Simulation summary

PBEsol ΔSCF on r²SCAN+rVV10 geometries run on bare Ni(111), surface Ni atom (bonded to 9 Ni, and to N of the adsorbate; 0.1 Å above the adsorbate-free surface's top heavy atom; one of 4 alike) beside the adsorbed product of the step N2H4 → NH2* + NH2* (N2H4 dissociates at its N-N bond), coverage 1.20 per nm² (remark: its calibration, in a metal, may not carry over; the product may have lower forms; about the mean of a spin-split line) finished: EB(Ni 2p3/2) (EF = 0, calibrated to one experimental line) = 852.19 eV